compound  space group  system  functional  remark  result
cubic perovskite TiSrO3  -  under biaxial strain of -4.5% in the (001) plane, other dimensions fixed  rigid-ion Morse (force field)  -  energy relative to the unstrained cell 68.55 meV/atom; mean in-plane stress, positive in tension -22.97 GPa
Fe7Mn  P2/m, No. 10  biaxial ε∥ = +2%, (001) plane  GGA-PBE  doubtful  energy relative to the unstrained cell 8.884 meV/atom
Bi2SbSe3  P3m1, No. 156  biaxial ε∥ = +2%, (0001) plane  PBE+D3(BJ)  -  energy relative to the unstrained cell 5.481 meV/atom; mean in-plane stress, positive in tension 1.535 GPa
AlGa4InSb6  Cm, No. 8  under biaxial strain of +3% in the (001) plane, other dimensions fixed  r²SCAN  doubtful  energy relative to the unstrained cell 18.81 meV/atom
cubic perovskite TiBaO3  -  biaxial ε∥ = -2%, (001) plane  PET-OMat-S (machine-learned potential)  -  energy relative to the unstrained cell 10.62 meV/atom; mean in-plane stress, positive in tension -6.748 GPa
FeOCl-type TiNBr  -  biaxial ε∥ = -1.5%, (001) plane  PBE+D3(BJ)  -  energy relative to the unstrained cell 6.114 meV/atom; mean in-plane stress, positive in tension -3.616 GPa
Co2Mn3O5  R-3m, No. 166  biaxial ε∥ = -0.75%, (11-20) plane  rigid-ion Morse (force field)  -  energy relative to the unstrained cell 1.009 meV/atom; mean in-plane stress, positive in tension -2.101 GPa
LaKTe2  R-3m, No. 166  +3% axial strain in the [1-100] direction  revPBE  -  energy relative to the unstrained cell 4.133 meV/atom; uniaxial stress, positive in tension 1.102 GPa
TaGa  Cmmm, No. 65  -1.5% axial strain in the [010] direction  MACE-MPA-0 (machine-learned potential)  -  energy relative to the unstrained cell 0.373 meV/atom; uniaxial stress, positive in tension -0.409 GPa
GaAs  -  +1% axial strain in the [110] direction  RPBE  -  energy relative to the unstrained cell 2.184 meV/atom; uniaxial stress, positive in tension 0.922 GPa
SnHfO4  Cmmm, No. 65  biaxial ε∥ = +3%, (001) plane  PET-OMat-S (machine-learned potential)  -  energy relative to the unstrained cell 20.71 meV/atom; mean in-plane stress, positive in tension 8.385 GPa
hexagonal NiS  -  +1.5% axial strain in the [1-100] direction  PET-OMat-S (machine-learned potential)  -  energy relative to the unstrained cell 0.625 meV/atom; uniaxial stress, positive in tension 1.095 GPa
TiZrPb2O6  I4/m, No. 87  biaxial ε∥ = +1.6%, (001) plane  PET-OMat-S (machine-learned potential)  -  energy relative to the unstrained cell 5.402 meV/atom; mean in-plane stress, positive in tension 3.957 GPa
Mg14LiSbO16  P4/mmm, No. 123  biaxial ε∥ = +1.5%, (110) plane  PET-OMAD-S (machine-learned potential)  -  energy relative to the unstrained cell 4.463 meV/atom; mean in-plane stress, positive in tension 4.746 GPa
β-quartz SiO2  -  biaxial ε∥ = +2%, (0001) plane  PET-MAD-S 1.6 (machine-learned potential)  -  energy relative to the unstrained cell 4.867 meV/atom; mean in-plane stress, positive in tension 2.872 GPa
GaMo2C MAX phase  P63/mmc, No. 194  biaxial ε∥ = +0.75%, (0001) plane  PET-OMat-S (machine-learned potential)  -  energy relative to the unstrained cell 1.128 meV/atom; mean in-plane stress, positive in tension 1.833 GPa
LaPbBaPO6  F-43m, No. 216  biaxial ε∥ = +2%, (001) plane  CHGNet 0.3.0 (machine-learned potential)  -  energy relative to the unstrained cell 7.564 meV/atom; mean in-plane stress, positive in tension 4.154 GPa
MoNbTi2N4  P3m1, No. 156  -0.5% axial strain in the [1-100] direction  SevenNet-l3i5 (machine-learned potential)  -  energy relative to the unstrained cell 0.290 meV/atom; uniaxial stress, positive in tension -1.785 GPa
ZrHf4C2N3  Imm2, No. 44  biaxial ε∥ = -1%, (001) plane  MACE-MPA-0 (machine-learned potential)  -  energy relative to the unstrained cell 4.495 meV/atom; mean in-plane stress, positive in tension -6.055 GPa
wurtzite CdSe  P63mc, No. 186  +1% axial strain in the [0001] direction  Stillinger-Weber (force field)  -  energy relative to the unstrained cell 0.757 meV/atom; uniaxial stress, positive in tension 0.875 GPa
Sn2Zn3Pt3  Pmm2, No. 25  biaxial ε∥ = -1%, (010) plane  PET-MAD-S 1.6 (machine-learned potential)  -  energy relative to the unstrained cell 1.107 meV/atom; mean in-plane stress, positive in tension -1.002 GPa
Nb  -  biaxial ε∥ = +2%, (001) plane  SevenNet-l3i5 (machine-learned potential)  -  energy relative to the unstrained cell 7.918 meV/atom; mean in-plane stress, positive in tension 3.376 GPa
Mn3Fe5  Cmm2  +2.25% shear strain between [100] and [001]  MACE-MPA-0 (machine-learned potential)  -  energy relative to the unstrained cell 2.254 meV/atom; shear stress 2.871 GPa
Na2CoRuO4  C2/m  +0.8% biaxial strain in the (100) plane  PET-OMat-S (machine-learned potential)  -  energy relative to the unstrained cell 0.870 meV/atom; mean in-plane stress, positive in tension 1.514 GPa